DFT results

crystal	system	method	remark	base-10 logarithm of the per-site net rate in s⁻¹ at 150 °C, assuming no competing reactions	base-10 logarithm of the per-site net rate in s⁻¹ at 250 °C, assuming no competing reactions	base-10 logarithm of the per-site net rate in s⁻¹ at 350 °C, assuming no competing reactions
a-SiO2 slab with 4.1 surface OH per nm²	reaction O-[C5H15N2Si]* + HfCl4 → O-HfCl3* + [C5H15N2Si]Cl at a full inhibitor layer of tris(dimethylamino)(methyl)silane (bound by SiMe(NMe2)3 + H* → SiC5H15N2* + C2H7N; 1.4 per nm²), 1.45 nm² cell, gas at 10 Pa	transition-state theory on HSE06-D3(BJ)//r2SCAN+rVV10	not checked against measurements; an unconfirmed saddle; one patch of a glass that a learned potential made; other bonds change too; the slab has a lower form; with estimated vibrations	-9.2	-7.5	-6.3